When O-adsorbed Nb(110) (θ = 9.8 O/nm², initially adsorbate-free surface) (0.92 nm² cell) is calculated with r2SCAN+rVV10 (remark: from a provisional projection), the mean ICOHP of the intact back bonds to Nb before the modification (surface Nb bonded to 2 O of the added atoms) is -2.13 eV and the mean ICOHP of the intact back bonds to Nb after the modification (surface Nb bonded to 2 O of the added atoms) is -1.68 eV.